Task: estimate the r2SCAN result for CsAuF2 [I4/mcm].
Answer: net magnetic moment 0.00 μB/atom

Q: What does r²SCAN+rVV10 give for ilmenite-type NaNbO3 [R-3]?
A: The net magnetic moment is 0.00 μB/atom.

Q: What does r²SCAN+rVV10 give for Ag2FeO4 [Fd-3m]?
A: The net magnetic moment is 0.00 μB/atom.

Q: What does r²SCAN+U+rVV10 give for TlMoCl6 [P-31m]?
A: The net magnetic moment is 0.00 μB/atom.

Task: estimate the PBE result for HfFe3B2 [P6/mmm].
Answer: net magnetic moment 0.45 μB/atom

Task: estimate the r²SCANh result for MgCd3(O2)4 [R-3].
Answer: net magnetic moment 0.00 μB/atom

Q: What does PBE give for La3Ni2B2N3 [I4/mmm]?
A: The net magnetic moment is 0.00 μB/atom.

Q: What does r2SCAN give for Ba2AcTaO6 [C2/m]?
A: The net magnetic moment is 0.00 μB/atom.

Task: estimate the r2SCAN result for Rh3Tl4Bi2 [I4/mcm].
Answer: net magnetic moment 0.00 μB/atom

Q: What does PBE give for half-Heusler TiIrAs?
A: The net magnetic moment is 0.00 μB/atom.

Q: What does PBE give for NaPdF3 [Cmcm]?
A: The net magnetic moment is 0.00 μB/atom.

Q: What does r2SCAN give for Ca2NpF8 [I4/mmm] (remark: the magnetic order is undecided)?
A: The net magnetic moment is 0.27 μB/atom.

Task: estimate the r²SCAN+rVV10 result for bismuth copper selenium oxide (BiCuOSe) [P4/nmm].
Answer: net magnetic moment 0.00 μB/atom

Q: What does r²SCAN+U give for FeCrTeO6 [P-421m]?
A: The net magnetic moment is 0.00 μB/atom.

Q: What does r²SCAN+rVV10 give for C5H11N [P21/c]?
A: The net magnetic moment is 0.00 μB/atom.

Q: What does r2SCAN give for Zr3Os4CuBe [C2/m]?
A: The net magnetic moment is 0.00 μB/atom.

Q: What does r2SCAN give for NaAu2 [P63/mmc]?
A: The net magnetic moment is 0.00 μB/atom.

Task: estimate the r2SCAN result for NbCrB4 [Cmmm].
Answer: net magnetic moment 0.00 μB/atom

Q: What does r²SCAN+U give for Ba2CrOsO6 [P63/mmc]?
A: The net magnetic moment is 0.00 μB/atom.

Q: What does r2SCAN give for Ca6HgPoO2 [Fm-3m]?
A: The net magnetic moment is 0.00 μB/atom.

Q: What does r2SCAN give for double perovskite La2MgRhO6 (remark: the magnetic order is undecided)?
A: The net magnetic moment is 0.10 μB/atom.

Task: estimate the r2SCAN result for TmTaIr6 [P4/mmm] (remark: 4f moments left out).
Answer: net magnetic moment 0.00 μB/atom

Q: What does r²SCAN+rVV10 give for CsSnAs [P-43m]?
A: The net magnetic moment is 0.00 μB/atom.

Q: What does PBE give for cubic barium tin oxide [Pm-3m]?
A: The net magnetic moment is 0.00 μB/atom.

Q: What does r2SCAN give for TaV2N2 [P63/mmc]?
A: The net magnetic moment is 0.00 μB/atom.

Q: What does r²SCAN+rVV10 give for LuCuSe2 [P21/c]?
A: The net magnetic moment is 0.00 μB/atom.

Task: estimate the r2SCAN result for Ca2NF [Fd-3m].
Answer: net magnetic moment 0.00 μB/atom

Task: estimate the PBEsol result for NpReB4 [Pbam] (remark: the magnetic order is undecided).
Answer: net magnetic moment 0.00 μB/atom

Q: What does r2SCAN give for V3TcB4 [Pmm2]?
A: The net magnetic moment is 0.00 μB/atom.

Q: What does r2SCAN give for Rb2Ba(O2)2 [Ibam]?
A: The net magnetic moment is 0.00 μB/atom.

Q: What does r²SCAN+rVV10 give for NaV2HSe2 [C2/m]?
A: The net magnetic moment is 0.00 μB/atom.

Task: estimate the r2SCAN result for LuMnCo4 [Cmmm].
Answer: net magnetic moment 1.63 μB/atom